Simulation summary

Calculations on C incorporated on the Te sublattice in cubic Mg3CdTe4 in #215 (atomically ordered alloy) with DD-RSH-CAM (remark: this charge state isn't settled) yield a shortest C–Mg separation, defect charge 0 of 2.30 Å, an off-center distance of the C dopant, charge state 0 of 0.05 Å, a shortest C–Mg separation, defect charge -1 of 2.17 Å, an off-center distance of the C dopant, charge state -1 of 0.05 Å, a shortest C–Mg separation, defect charge -2 of 2.08 Å and an off-center distance of the C dopant, charge state -2 of 0.14 Å.